Calculated properties

Formula	Symmetry	Case	Theory	Remark	Result
barium yttrium palladium antimonide (Ba2YPd3Sb4)	C222	lithium at the palladium position (4-fold site), 1 out of 9	HSE06	-	DOS near EF (about ±0.4 eV) 0.233 states/eV per atom
Ir2Rh intermetallic	-	(001) slab, ~11 Å thick	PBEsol	-	workfunction 5.43 eV
YInIr2O7	Imma	-	HSE06	-	theoretical band gap Eg 0.00 eV
Rh2Pt9Au intermetallic	P4/mmm	neutral gold-on-platinum antisite defect (site 3 of 4), 24-atom cell, chemical potentials of the pure elements	r2SCAN-L	doubtful: it includes the strain energy of another functional's geometry	defect formation enthalpy ΔHf 0.46 eV
Hf2ZnIn intermetallic	-	(110) slab, approx. thickness 8 Å, Ga instead of the outermost In	r²SCAN	-	DOS near EF (about ±0.2 eV) 0.887 states/eV per atom
yttrium niobium boride (YNb2B6)	-	(10-10) slab, ~14 Å thick ({11-20} of the parent hexagonal lattice), outermost Nb replaced by V	HSE06	-	theoretical band gap Eg 0.00 eV
Si6CSn2Ge3	C2	-	WC	doubtful: it includes the strain energy of another functional's geometry	ΔHf 0.17 eV atom⁻¹
ordered Sn0.25Ge0.75 (010)	Imm2	hydrogen-terminated film, 20.5 Å thick	r²SCAN	-	theoretical band gap Eg 0.00 eV
Sb2Se2Te	R-3m	nickel at the antimony position, 1 out of 26	HSE06	-	max. atomic spin moment ms 1.452 Bohr magnetons
vanadium cadmium chloride (V2CdCl6)	C2/m	-	HSE06	not the ground state	net spin moment 0.67 μ_B/atom
sodium copper chromium telluride (Na2Cu2CrTe4)	C2/m	-	r2SCAN+rVV10	-	DOS near EF (about ±0.2 eV) 0.288 states/eV per atom; spin polarization P close to the Fermi level 6.96 %; max. atomic spin moment ms 3.282 Bohr magnetons
Na2ZnSn2S6	Fdd2	In substituting for Sn, 1 in 8	PBEsol+D3(BJ)	-	net μ_spin per cell 0.993 Bohr magnetons; max. atomic spin moment ms 0.562 Bohr magnetons
manganese ruthenium cobalt silicide (MnRuCoSi)	F-43m	neutral cobalt vacancy defect, 32-atom cell, chemical potentials of the pure elements	SevenNet-l3i5 (machine-learned potential)	-	defect formation enthalpy ΔHf 1.16 eV
beryllium zinc sulfide (BeZn4S5)	R3m	(11-20)-oriented surface, t_film = 5.6 Å	HISS	-	ionization energy 7.17 eV
UIrGa5 intermetallic	P4/mmm	-	PBEsol	-	DOS near EF (about ±0.4 eV) 0.847 states/eV per atom
ordered In0.125Ga0.875P0.25As0.75	Cm	-	HSE06	-	lattice parameter along the a axis 4.003 angstrom; length of lattice vector b 6.943 angstrom; lattice constant c 13.80 angstrom
CsAuF6	R-3m	(11-20) surface, 8.1 Å film	HSE06	-	theoretical band gap Eg 4.78 eV
fluorite-type purple gold	-	magnesium at the aluminum position, doped with 12.5% magnesium	r²SCAN	doubtful	DOS near EF (about ±0.4 eV) 0.360 states/eV per atom
Mg6In2Ga intermetallic	P-62m	neutral carbon at an interstitial site, 27 atoms/cell	LDA	doubtful	DOS near EF (about ±0.4 eV) 0.364 states/eV per atom
moncheite (platinum ditelluride)	-	rhenium at the platinum position, 1 out of 9	r2SCAN-L	-	DOS near EF (about ±0.4 eV) 0.417 states/eV per atom
Li2UMo2O10	P-1	F substituting for O (site 4 of 5), 5% F	r2SCAN50	doubtful	theoretical maximum bandgap in the neighbourhood of the Fermi energy 4.628 eV
ordered Ga0.5Al0.5P0.75Sb0.25	Amm2	neutral phosphorus vacancy defect (site 2 of 2), 32 atoms/cell	r²SCAN	-	average outward displacement of the defect's nearest neighbors -0.032 angstrom; largest host-atom relaxation distance 0.322 angstrom
GeTiTe3	R-3	two-dimensional (2D) nanosheet, 1-layer slab	rVV10	doubtful	spin polarization P close to the Fermi level 59.53 %
Y3Cu2Ga7	C2/m	Si substituting for Ga (7-fold site), 1 in 21	PBEsol	-	substitutional energy 0.11 eV